Calculated properties

We ran r2SCAN+rVV10 on ordered Ba0.8Ca0.2Se (R-3m) and found that its electric field gradient V_zz at Ca is 0.97 ×10²¹ V/m², its Ca-site field-gradient asymmetry parameter is 0.00, its modulus of the calcium nuclear quadrupole coupling e²Qq/h is 0.953 MHz and its highest Ca NQR frequency is 0.204 MHz. When Ca2Ni3ZnAs4 (P-4m2) is calculated with r2SCAN meta-GGA, the Ca 3d partial density of states at the Fermi level per eV per Ca atom is 0.13, the Ni 3d partial density of states at the Fermi level per eV per Ni atom is 0.50, the Zn 3d partial density of states at the Fermi level per eV per Zn atom is 0.011, the As 4s partial density of states at the Fermi level per eV per As atom is 0.022 and the As 4p partial density of states at the Fermi level per eV per As atom is 0.27.